Computed values

1. a single Mo adatom at a B step (with a triangular microfacet) of Rh(111): RPBE (remark: the same calculation in r2SCAN+rVV10 missed its lab check on metal adatoms; the adatom is metastable, as it's lower once it enters or rearranges the surface) adsorption energy at the step foot, relative to the free atom (negative = bound) -5.095 eV
2. Ir monomer at an A step (square microfacet) on Ru(0001): r2SCAN+rVV10 (remark: this method missed its lab check on metal adatoms; the slab's magnetism may be an artefact) adsorption energy at the step foot, relative to the free atom (negative = bound) -7.403 eV
3. a single Cu adatom at a close-packed step, with Si in every second site of its edge, of Cu(100): DFT (PBEsol) (remark: the same calculation in r2SCAN+rVV10 missed its lab check on metal adatoms; the added element's arrangement is assumed) adsorption energy at the step foot, relative to the free atom (negative = bound) -3.747 eV
4. single Ir adatom at an A-type step on Ir(111) with Mg in every other edge site: DFT (PBEsol) (remark: the same calculation in r2SCAN+rVV10 missed its lab check on metal adatoms; the adatom is metastable, as it's lower once it enters or rearranges the surface; the added element's arrangement is assumed) adsorption energy at the step foot, relative to the free atom (negative = bound) -7.692 eV